{"compound": "the gas-phase ion-pair formation e⁻ + guan → CH3CHNC(N(CH3)2)NCH(CH3)2⁺ + CH3⁻ + e⁻", "system": "parent molecule: the neutral radical of the N,N'-diisopropyl-2-dimethylamidoguanidinato ligand", "method": "r²SCAN-D4//ωB97X-D3(BJ)", "remark": "not checked against measurements", "thermochemical threshold at 0 K [eV]": 8.03}
{"compound": "gas-phase dissociative electron attachment e⁻ + ScCl3(SMe2) → ScCl2(SMe2) + Cl⁻", "method": "B2GP-PLYP-D3(BJ)//ωB97X-D3(BJ)", "remark": "not checked against measurements", "thermochemical threshold at 0 K [eV]": 1.94}
{"compound": "gas-phase electron-impact dissociative ionization e + GaHF → GaH⁺ + F + 2e", "method": "PBE0-D3(BJ)//ωB97X-D3(BJ)", "remark": "not checked against measurements", "thermochemical threshold at 0 K [eV]": 12.36}
{"compound": "gas-phase ion-pair formation e⁻ + HfMeCl3 → HfCl3⁺ + CH3⁻ + e⁻", "method": "PBE0-D3(BJ)//ωB97X-D3(BJ)", "remark": "not checked against measurements", "thermochemical threshold at 0 K [eV]": 11.14}
{"compound": "the gas-phase dissociative ionization e⁻ + SeO2F2 → SeOF2 + O⁺ + 2 e⁻", "method": "r²SCAN-D4//ωB97X-D3(BJ)", "remark": "not checked against measurements", "thermochemical threshold at 0 K [eV]": 15.94}
{"compound": "gas-phase dissociative electron attachment e⁻ + In(C5Me5) → In + C5Me5⁻", "method": "ωB97M-V//ωB97X-D3(BJ)", "remark": "not checked against measurements", "thermochemical threshold at 0 K [eV]": 1.57}
{"compound": "the gas-phase ion-pair formation e⁻ + NbO(NH2) → NbO⁺ + NH2⁻ + e⁻", "method": "PBE0-D3(BJ)//ωB97X-D3(BJ)", "remark": "not checked against measurements", "thermochemical threshold at 0 K [eV]": 10.23}
{"compound": "gas-phase ion-pair formation e⁻ + HfCl(NMe2) → HfCl⁺ + NMe2⁻ + e⁻", "method": "ωB97M-V//ωB97X-D3(BJ)", "remark": "not checked against measurements; the spin-orbit correction may lower a closed shell slightly too much; spin-contaminated", "thermochemical threshold at 0 K [eV]": 10.55}
{"compound": "the gas-phase dissociative ionization e⁻ + FeCl2(CO)2 → FeCl2(CO)⁺ + CO + 2 e⁻", "method": "B2GP-PLYP-D3(BJ)//ωB97X-D3(BJ)", "remark": "not checked against measurements", "thermochemical threshold at 0 K [eV]": 10.07}
{"compound": "FeI₂(CO)₃⁻ formation through loss of neutral CO in DEA to gaseous FeI₂(CO)₄", "method": "PBE0-D3(BJ)//ωB97X-D3(BJ)", "remark": "not checked against measurements", "thermochemical threshold at 0 K [eV]": -2.18}
{"compound": "the gas-phase dissociative ionization e⁻ + AlMe2(nPr) → AlMe2 + nPr⁺ (rearranged) + 2 e⁻", "method": "ωB97M-V//ωB97X-D3(BJ)", "remark": "not checked against measurements", "thermochemical threshold at 0 K [eV]": 10.50}
{"compound": "gas-phase dissociative electron attachment e⁻ + c-C4H3F5 → C4H3F4⁻ (SMILES F[C]1CC(F)C1(F)F) + F", "system": "parent molecule: 1,1,2,2,3-pentafluorocyclobutane", "method": "r²SCAN-D4//ωB97X-D3(BJ)", "remark": "not checked against measurements", "thermochemical threshold at 0 K [eV]": 3.61}
{"compound": "MoCl₂I + Cl⁺ + 2e⁻ channel in the electron ionization of gas-phase MoCl₃I", "method": "CCSD(T)//ωB97X-D3(BJ)", "remark": "not checked against measurements; some of this molecule's thresholds have a large triples correction", "thermochemical threshold at 0 K [eV]": 16.30}
{"compound": "gas-phase dissociative electron attachment e⁻ + TaCl4(dmae) → TaCl3(dmae) + Cl⁻", "system": "dmae: 2-dimethylaminoethoxo", "method": "ωB97M-V//ωB97X-D3(BJ)", "remark": "not checked against measurements", "thermochemical threshold at 0 K [eV]": 0.22}
{"compound": "the gas-phase ion-pair formation e⁻ + GeCl4(NH3) → GeCl4⁻ + NH3⁺ + e⁻", "method": "r²SCAN-D4//ωB97X-D3(BJ)", "remark": "not checked against measurements", "thermochemical threshold at 0 K [eV]": 8.03}
{"compound": "the gas-phase ion-pair formation e⁻ + ScCl2(SH) → ScCl2⁺ + SH⁻ + e⁻", "method": "B2GP-PLYP-D3(BJ)//ωB97X-D3(BJ)", "remark": "not checked against measurements", "thermochemical threshold at 0 K [eV]": 8.94}
{"compound": "gas-phase dissociative ionization e⁻ + Sn(dmamp) → Sn + dmamp⁺ (rearranged) + 2 e⁻", "system": "dmamp: 1-dimethylamino-2-methyl-2-propoxo", "method": "B2GP-PLYP-D3(BJ)//ωB97X-D3(BJ)", "remark": "not checked against measurements; an atom's spin-orbit lowering may be too small", "thermochemical threshold at 0 K [eV]": 8.49}
{"compound": "reaction SrS(g) + e⁻ → Sr⁺(g) + S⁻(g) + e⁻", "method": "ωB97M-V//ωB97X-D3(BJ)", "remark": "not checked against measurements", "thermochemical threshold at 0 K [eV]": 7.01}
{"compound": "the gas-phase dissociative electron attachment e⁻ + MoOCl(OH) → MoO(OH)⁻ + Cl", "method": "B2GP-PLYP-D3(BJ)//ωB97X-D3(BJ)", "remark": "not checked against measurements", "thermochemical threshold at 0 K [eV]": 3.37}
{"compound": "CF₂ClCFCl + F⁺ + 2e⁻ channel in the electron ionization of gas-phase CF₂ClCF₂Cl", "system": "parent molecule: 1,2-dichlorotetrafluoroethane", "method": "CCSD(T)//ωB97X-D3(BJ)", "thermochemical threshold at 0 K [eV]": 22.26}
{"compound": "gas-phase DEA reaction VOCl₂ + e⁻ → VOCl⁻ + Cl", "method": "PBE0-D3(BJ)//ωB97X-D3(BJ)", "remark": "not checked against measurements", "thermochemical threshold at 0 K [eV]": 2.18}
{"compound": "gas-phase ion-pair formation e⁻ + SH(NEt2) → SH⁻ + NEt2⁺ (rearranged) + e⁻", "method": "B2GP-PLYP-D3(BJ)//ωB97X-D3(BJ)", "remark": "not checked against measurements", "thermochemical threshold at 0 K [eV]": 5.32}
{"compound": "NbF₅⁻ formation through loss of neutral PH₃ in DEA to gaseous NbF₅(PH₃)", "method": "PBE0-D3(BJ)//ωB97X-D3(BJ)", "remark": "not checked against measurements", "thermochemical threshold at 0 K [eV]": -1.31}
{"compound": "gas-phase electron-impact dissociative ionization MoBr₂(CO)₄ + e⁻ → CO⁺ + MoBr₂(CO)₃ + 2e⁻", "method": "ωB97M-V//ωB97X-D3(BJ)", "remark": "not checked against measurements; a ground state's spin is unsure", "thermochemical threshold at 0 K [eV]": 15.38}
{"compound": "the gas-phase ion-pair formation e⁻ + SeOBr → SeO⁺ + Br⁻ + e⁻", "method": "B2GP-PLYP-D3(BJ)//ωB97X-D3(BJ)", "remark": "not checked against measurements", "thermochemical threshold at 0 K [eV]": 8.33}
{"compound": "gas-phase dissociative electron attachment e⁻ + ZnMe(NiPr2) → ZnMe⁻ + NiPr2", "method": "ωB97M-V//ωB97X-D3(BJ)", "remark": "not checked against measurements", "thermochemical threshold at 0 K [eV]": 2.30}
{"compound": "gas-phase ion-pair formation e⁻ + MoCl4(PMe3)2 → MoCl3(PMe3)2⁺ + Cl⁻ + e⁻", "method": "ωB97M-V//ωB97X-D3(BJ)", "remark": "not checked against measurements", "thermochemical threshold at 0 K [eV]": 5.66}
{"compound": "gas-phase ion-pair formation e⁻ + GaCl2(NHtBu) → GaCl(NHtBu)⁺ + Cl⁻ + e⁻", "method": "ωB97M-V//ωB97X-D3(BJ)", "remark": "not checked against measurements", "thermochemical threshold at 0 K [eV]": 7.65}
{"compound": "gas-phase dissociative ionization e⁻ + MoO2(acac)2 → MoO2(acac) + acac⁺ (rearranged) + 2 e⁻", "system": "acac: acetylacetonato", "method": "ωB97M-V//ωB97X-D3(BJ)", "remark": "not checked against measurements", "thermochemical threshold at 0 K [eV]": 11.34}
{"compound": "Ga(AsH₃) + H⁺ + 2e⁻ channel in the electron ionization of gas-phase GaH(AsH₃)", "method": "ωB97M-V//ωB97X-D3(BJ)", "remark": "not checked against measurements", "thermochemical threshold at 0 K [eV]": 16.31}
{"compound": "gas-phase DEA reaction HfCl(NH₂)₂ + e⁻ → Hf(NH₂)₂⁻ + Cl", "method": "r²SCAN-D4//ωB97X-D3(BJ)", "remark": "not checked against measurements", "thermochemical threshold at 0 K [eV]": 5.29}
{"compound": "gas-phase DEA reaction ScH₂ + e⁻ → ScH⁻ + H", "method": "PBE0-D3(BJ)//ωB97X-D3(BJ)", "remark": "not checked against measurements", "thermochemical threshold at 0 K [eV]": 1.99}